Simulation summary

Task: estimate the r2SCAN+rVV10 result for Sr5P2O2 (P42/mbc).
Answer: volume per atom 24.1 A^3/atom

Task: estimate the r2SCAN result for the (012) surface of WRuSi (Pnma).
Answer: electron work function 4.58 eV

Task: estimate the r2SCAN result for LiFeGa2 (Fm-3m).
Answer: bulk modulus K 83 GPa

Task: estimate the r2SCAN result for molybdenum monoxide (Pm-3m).
Answer: maximum atomic magnetic moment μ_max 0.52 μB, volume magnetization μ0M 0.00 T, abs((N_↑ − N_↓)/(N_↑ + N_↓)) at EF 0.00 % and magnetic energy difference ΔE = E_other − EFM (lowest-energy other order) -27 meV per magnetic atom